DFT results

HSE03 predicts that the (110) face of ZrPd2Ag (P4/mmm, tetragonal) (9.7 Å film) has a density of states within about 0.2 eV of the Fermi level of 0.366 states/eV per atom.

HSE predicts that Cs4CrSe3S (Cm, monoclinic) has a calculated band gap of 2.0 eV.

r²SCAN predicts that a neutral calcium vacancy in CaLaSe2 (I41/amd, tetragonal) (32-atom cell, from the pure elements) has a formation energy of 1.9 eV.

MVS gives ordered Ga0.75Al0.25P (C2221, orthorhombic) a calculated widest gap near the Fermi level of 2.128 eV and a calculated gap between filled and empty levels of 2.128 eV.

r2SCAN+D4+SOC gives BaPo (barium polonide) (Fm-3m, cubic) (remark: doubtful: it includes the strain energy of another functional's geometry) a formation energy of -1.8 eV per atom.

GGA-PBEsol predicts that Ti6Pb2O (P-3m1, trigonal) has a lattice constant a of 5.938 Å and a lattice constant c of 4.756 Å.

GGA-PBEsol gives the (010) face of ordered PbS0.4Se0.2Te0.4 (Imm2, orthorhombic) (9.3 Å film) an electron affinity of 3.8 eV.

r²SCAN predicts that the (001) face of YNiO3 (yttrium nickelate) (Pnma, orthorhombic) (7.7 Å film) has an ionization energy of 5.9 eV.